formula  symmetry  system  measured  functional  remark  result
(112̄0)-oriented AlGaAs₂ surface  P3m1  12.0 Å slab  -  HSE06@PBE  -  electron affinity 3.80 eV
RbLaAu₄O₈  I4̄  neutral O-site vacancy (site 2 of 2), supercell of 28 atoms  -  DFT (PBEsol)  -  largest shift of a host atom 0.433 Å
(100)-oriented Hf₅C₂N₃ surface  R3̄m  8.4 Å slab  -  DFT (PBE)  -  surface energy 3.39 J/m²
2H-SnS2  P-3m1  sheet, 5 layers  SnS2 (P-3m1): electron affinity = 4.2 eV  PBE+D3  -  electron affinity 5.41 eV
(100)-oriented MgZn₂S₂Se surface  I4̄m2  8.0 Å slab  -  HSE06@PBE  -  ionization potential 6.73 eV
SnBi  -  slab model of the (100) surface, thickness of about 9 Å, with substitution of the outermost Sn by Pb  -  r2SCAN meta-GGA  doubtful  density of states within about 0.2 eV of the Fermi level 0.435 states/eV per atom
(001)-oriented α-LiFeO2-type LiInO₂ surface  -  7.0 Å slab  -  DFT (PBEsol)  -  mean distance to the nearest neighbour 2.171 Å; distance between the film's outermost nuclei 4.698 Å; shortest distance between two atoms 2.170 Å
wolframite-type InTaO₄  -  -  -  DFT (PBE)  -  theoretical widest gap near the Fermi level 3.555 eV; theoretical gap between filled and empty levels 3.555 eV